MnPt6Sn (P4/mmm) | DFT-r2SCAN | shortest Mn–Pt bond length: 2.76 Å | nearest-neighbour spacing d(Pt–Pt): 2.76 Å | shortest Pt–Sn bond length: 2.81 Å
C10H12Br10S8 (P-1) | r2SCAN+rVV10 | mh at 19° to the (100) plane normal: 0.99 mₑ | effective hole mass along a direction 18 degrees from the crystallographic b axis: 3.9 mₑ | effective mass of holes at 6° to the ab-plane normal: 5.7 mₑ
Ni2Rh2Zn3 (C2/m) | DFT-r2SCAN | formation energy per atom: -0.23 eV/atom
Sc2NiPt (P4/mmm) | DFT-r2SCAN | formation energy per atom: -0.89 eV/atom
Y2Zn3In (Fmmm) | DFT-r2SCAN | cell volume per atom: 21.4 Å^3/atom
Pb2InPuBr8 (P2/m) | r2SCAN+rVV10 | cell volume per atom: 36.5 Å^3/atom
Mg5Ag5Zn2 (R-3m) | DFT-r2SCAN (remark: metallic, and in good metals electrons carry most of the heat) | K/G: 2.75 | longitudinal wave velocity: 4.15 km/s | shear-wave speed cs: 2.05 km/s | average acoustic velocity: 2.31 km/s | Debye temperature: 261 K | κph,min: 0.67 W/mK
Fr2NiO2 (I4/mmm) | r2SCAN+U+rVV10 | maximum spin moment within an atomic sphere: 1.34 μ_B